Computed values

crystal & symmetry & system & method & result \\
\hline
trigonal SnCdSrH$_{2}$ & P3m1 & - & PBEsol & lattice constant a 4.752 Å; lattice constant c 4.692 Å; density 5.804 g/cm³; mean distance to the nearest neighbour 2.043 Å; shortest distance between two atoms 1.849 Å \\
tetragonal Ru$_{2}$TaTi & P4/mmm & - & r2SCAN & lattice constant a 3.097 Å; lattice constant c 6.288 Å; density 11.86 g/cm³; mean distance to the nearest neighbour 2.681 Å; shortest distance between two atoms 2.666 Å \\
tetragonal TaC & I4/mmm & B on the C site, -2% (001) epitaxial strain, dopant fraction 1/16 & PBE & lattice constant a 3.103 Å; lattice constant c 4.520 Å; mean distance from the doped site to its 6 nearest neighbours 2.222 Å; change in volume per atom 0.346 % \\
TiSiO4 & Cmmm & Al substituting for Si, 12.5% Al & PBEsol & lattice constant a 6.250 Å; lattice constant b 6.295 Å; lattice constant c 2.803 Å; mean distance from the doped site to its 6 nearest neighbours 1.903 Å; change in volume per atom 0.814 % \\